Calculated properties

magnesium–hafnium pair on the gallium sublattice at the 180-degree (21-30) domain wall in wurtzite-type GaN, IDB* wall with one kink per 2.5 unit cells, moving by kink propagation, q = 0, defect sites (0.333, 0.667, 0) and (-0.667, -0.333, 0) in the non-polar parent cell, wall area per defect 87 Å² by r²SCAN+rVV10 -> distance from Hf to its nearest bonded neighbour in the preferred domain 1.99 angstrom, Bader charge of Hf in its preferred domain 2.33 e
ZrSiO4 in I41/amd, F on O's site next to a vacancy of Zr, in its lowest form at each charge by DFT-r2SCAN (remark: not checked against measurements) -> lowest principal elastic dipole moment at charge -1 and E$_F$ = E$_v$ (positive sign: defect expands the lattice) -2.1 eV, middle of the three eigenvalues of the elastic dipole P, charge state q = -1, Fermi level pinned at the VBM, P > 0 for expansion 8.0 eV, P$_{max}$(q = -1, E$_F$ = E$_{VBM}$), largest eigenvalue of the elastic dipole tensor (positive = expansion) 14.6 eV
gaseous Nb(NtBu)F2, name: (tert-butylimido)difluoroniobium by binary-encounter-Bethe (BEB) theory on G0W0 levels//ωB97X-D3(BJ) (remark: not checked against measurements) -> maximum total EI cross section 20.5 Å², electron ionization (EI) cross-section peak energy 81 eV
Ta((CH3)3CN) adsorbed on Al-terminated Al3Ta(110) precovered with 17.2 Al per nm², 1.4 nm² cell by rev-vdW-DF2 (remark: this method missed its lab check on clean surfaces; the surface itself rearranges; the layer rearranges into a higher form than its reference, and a lower one may exist; an adsorbed state may be short-lived) -> formation energy ΔE$_f$ with respect to solid tantalum and gaseous CH$_4$, NH$_3$ and H$_2$ 3.06 eV, coverage-induced change in adsorption energy from the clean surface (positive if weaker) 0.05 eV
Cu in Fm-3m, ordered Ag-for-Cu substitution (1 per 16 Cu sites), charge-neutral Cu$_{15}$Ag supercell (Im-3m) under uniaxial tensile stress along [110] by DFT-r2SCAN -> volume strain ε$_V$ in tension at ε = 8.8% 1.5 %, volume strain ε$_V$ in tension at ε = 10% 1.4 %
HfSiO$_4$ in I4$_1$/amd, F$_{\mathrm{O}}$–N$_{\mathrm{O}}$ pair, charge -1, spin 1/2, about Cs symmetry, nucleus: O with 1 Si at 1.64 Å and 2 Hf at 2.07 to 2.34 Å, 2.88 Å from the atom with the most spin, mean of 2 alike by DFT-HSE06 (remark: this charge is never the stable one) -> principal component of A(¹⁷O) with the smallest absolute value -36.8 MHz, ¹⁷O HFC principal value A$_{ii}$ (second largest in magnitude) -36.9 MHz, ¹⁷O principal hyperfine coupling constant (largest in magnitude) -64.4 MHz, core correction A$_{1c}$ to the ¹⁷O Fermi-contact hyperfine coupling 6.78 MHz
zinc blende GaAs in F-43m, Ga-site vanadium, charge -1, spin 3/2, about C3v symmetry, nucleus: As with 3 Ga at 2.42 to 2.44 Å and 1 V at 2.51 Å, 2.51 Å from the atom with the most spin, mean of 3 alike by DFT-HSE06 -> quadrupole coupling constant e²qQ/h of ⁷⁵As -106 MHz, quadrupole asymmetry parameter 0.00, atomic spin population (Voronoi partitioning) -0.006 electrons, s-orbital spin population in the atom's PAW sphere -0.007 electrons, p contribution to the site's PAW-sphere spin magnetisation -0.033 electrons, d-orbital spin population in the atom's PAW sphere 0.009 electrons
bare GaN(10-10), band of the antisymmetric C-H stretch of CH3 bonded to N (mixed with the symmetric C-H stretch of CH3 bonded to N; the 3rd highest in wavenumber of 3 such; one mode per cell) at the reacting site after the step Hf(NMe2)4 → Hf(NMe2)3* + NMe2*, 1.0 nm² cell by DFT-PBEsol (remark: not checked against measurements; the product may have lower forms) -> infrared intensity I$_⊥$ (per cell, field perpendicular to the surface plane) 5.3 km/mol
gas-phase reaction Ru(dmpd)2 + SiH(NH2)3 → RuH(dmpd) + Si(NH2)3(CH(C(CH2)(CH3))2), second reactant: a molecular model of a hydride on nitride; surface modeled: silicon nitride; dmpd: 2,4-dimethylpentadienyl by ωB97X-D3(BJ) -> Ru–C interatomic distance for the bond that reacts in the first reactant 2.15 angstrom, Mayer's bond order for the reacting ruthenium-carbon bond in the first-listed reactant 2.79, Hirshfeld stockholder charge of the first reactant's ruthenium atom 0.38 e, R_Si–H (reacting bond in reactant 2) 1.49 angstrom, Mayer bond order of the second reactant's reacting silicon–hydrogen bond 0.95, Hirshfeld charge on Si in the second reactant 0.42 e
Ti5Si3 in P63/mcm, Bi migration by the vacancy mechanism, on Ti's site, paired with a vacancy of Ti by PBEsol on r²SCAN geometries (remark: the same calculation in r2SCAN missed its lab check) -> E$_a$ for diffusion at constant c$_v$ 2.07 eV
gaseous Mo(iPrCp)H2, name: dihydrido(isopropylcyclopentadienyl)molybdenum by G0W0@ωB97X-D3(BJ)//ωB97X-D3(BJ) (remark: not checked against measurements) -> IE of occupied level 13, numbered from the top with degenerate levels merged 12.5 eV, IE of occupied level 14, numbered from the top with degenerate levels merged 13.4 eV, IE of occupied level 15, numbered from the top with degenerate levels merged 13.8 eV, IE of occupied level 16, numbered from the top with degenerate levels merged 13.8 eV, IE of occupied level 17, numbered from the top with degenerate levels merged 14.0 eV, IE of occupied level 18, numbered from the top with degenerate levels merged 14.4 eV
zinc-blende InP in F-43m, S on P's site next to interstitial H, charge 0, atom: S with 4 In at 2.58 to 3.20 Å, part of the defect by r²SCAN ΔSCF (remark: such values missed their lab check, which had only other elements; one k-point can split like atoms by about 0.3 eV) -> S 2p XPS chemical shift vs. S on the P site (q = +1) -0.58 eV, initial-state contribution to the S 2p core-level shift relative to substitutional S on the P site in charge state +1 -0.60 eV, final-state relaxation contribution to the S 2p BE shift (reference: S on the P sublattice at charge +1) 0.02 eV
hydrogen interstitial (H_i) in amorphous In-Si oxide with In:Si = 5:1, site-averaged value by DFT-HSE06 (remark: a learned potential made the glass; not checked against measurements; only 6 of 18 sites gave a value; in r2SCAN it would probably ionise first at some sites; a larger cell would probably lower r2SCAN's barrier at some sites) -> minimum one-step migration barrier of H from a metal cation to a lattice oxygen, giving OH, in the -1 charge state 0.93 eV
C on O's site near the interface of amorphous SiO2 on amorphous InGaZnO4, 1.7 Å into the amorphous InGaZnO4 from interface 1 by DFT-HSE06 (remark: one site in one model; one charge is only metastable; includes a wider rearrangement of the stack; an unsure charge correction; this method missed its lab check) -> trap energy E$_T$ − E$_V$ for the +4/+3 transition, with respect to the a-InGaZnO$_4$ valence band 4.10 eV
amorphous oxide of In and Ga in the atomic ratio 3:1, Ga atom (neighbours O at 1.82, 1.82 and 1.95 Å; nearest metal In at 3.05 Å; 1.74 Å from the defect) with the most spin in its sphere at an O vacancy (charge +1; the missing O was bonded to 2 In and 1 Ga; nearest metals Ga at 1.7 Å, In at 2.3 Å, In at 2.4 Å, In at 3.1 Å and Ga at 3.5 Å) by LAK on r²SCAN geometries (remark: not checked against measurements; a learned potential made the glass; the isotropic part lacks core polarization; this form is never the stable one in HSE06) -> isotropic component of the ⁶⁹Ga hyperfine coupling tensor 1808 MHz, smallest-magnitude principal value of the ⁶⁹Ga hyperfine tensor 1734 MHz, principal ⁶⁹Ga HFCC (middle in magnitude) 1736 MHz, largest-magnitude principal component of the gallium-69 hyperfine interaction 1954 MHz
(110) face of InAs with no preadsorbed species, etch step *InCl + HCl(g) → *InCl-Cl + H (on 1 As), where Cl is shared with In (HCl splitting its H-Cl bond; once the site has reacted with 1 HCl), 1.57 nm² surface cell by r²SCAN+rVV10 (remark: its k-points omit Γ, so the gap may be too wide) -> slab valence band maximum (VBM) including surface states, relative to vacuum, before reaction -5.68 eV, energy of the lowest unoccupied state of the initial slab, referenced to vacuum -3.97 eV
R3m γ-InSe with 6.25% Cd_In (Cd concentration 1.1×10²¹ cm⁻³), bulk, neutral dopants in a periodic supercell, site with 3 Se and 1 In neighbors below the layer midplane (along z), pristine r2SCAN+rVV10 lattice constants, 3m site symmetry, SOC neglected by HSE06 on r²SCAN+rVV10 geometries (remark: not checked against measurements) -> theoretical band gap E$_g$ of the undoped host 1.119 eV
TiC in Fm-3m, interstitial Rh diffusion by DFT-r2SCAN (remark: not checked against measurements) -> barrier to long-range 3D migration 1.75 eV, formation energy of the highest transition state for Rh migration, referenced to bulk Rh 8.64 eV, E$_{int}$ − E$_{min}$, with E$_{int}$ for the true interstitial and E$_{min}$ for the lowest-energy form, on a host site 1.58 eV, migration barrier for purely interstitial diffusion, without occupying a host lattice site 0.55 eV
O dangling bond (backed by one Si) with added H near the interface of SiO2 on 3C-SiC(001), at a depth of 3.6 Å in amorphous SiO$_2$ from interface 1 by HISS (remark: one site in one model; its depth differs with its charge; a lower structure may be missing; the same calculation in HSE06 missed its lab check) -> binding energy (positive if bound) relative to a free H atom (Fermi level at the CBM of 3C-SiC) 4.59 eV
LiF(100) surface, reaction Li* + N2H4(g) → Li(N2H4)* at a top Li atom (originally bonded to 5 F), 1.18 nm² surface cell by RPBE//r²SCAN+rVV10 (remark: not checked against measurements) -> ligand uptake energy (negative = exothermic) -0.03 eV
amorphous oxide of In and Ga in the atomic ratio 1:5, O atom (neighbours Ga at 1.85 Å (which has 4 O), Ga at 1.86 Å (4 O), In at 2.18 Å (6 O)), quenched structure 6, no defects, broadening of 1 eV, energy axis shifted so the ZnO peak matches experiment by r²SCAN with a full core hole (remark: not checked against measurements; a learned potential made the glass) -> oxygen K-edge photoabsorption cross section at peak 1 of 3 1.14 Mb, oxygen K-edge photoabsorption cross section at peak 2 of 3 0.99 Mb, peak absorption cross section σ$_{peak}$ at the oxygen K edge (3rd peak out of 3) 0.36 Mb
wurtzite ZnO, Te$_{\mathrm{O}}$, total magnetization (μB): 0 for q = +2, 1 for q = +1 by DFT-r2SCAN (remark: one charge would lose its carrier to a band) -> ΔQ (+2/+1) 7.87 amu^½ Å, peak atomic displacement for the +2/+1 charge-state pair 0.84 angstrom
Ir(100) + 13.6 I/nm² (adsorbed on the bare surface), removal of one surface atom as IrI4(g), 1.18 nm² surface cell by rev-vdW-DF2//r²SCAN+rVV10 (remark: not checked against measurements; a rebuilt layer, which a real surface needn't reach; an upper bound) -> removal energy at the easiest site found, with any ligands taken from the surface 2.13 eV
reaction Ru(cymene)(tmm)* → Ru(cyclo[C(C(CH3)2)CHCHC(CH3)CHCH])(tmm)* + H* on Ru(0001) precovered with 3.8 NH per nm², 1.59 nm² cell, cymene: p-cymene, tmm: trimethylenemethane by harmonic transition-state theory on rev-vdW-DF2 (remark: this method missed its lab check on clean surfaces' barriers; any barrier to entering the layer is left out; may be too fast, as any rise to the separated fragments isn't counted) -> log10 of the reactive sticking probability at 300 °C, assuming no blocking by the layer -0.1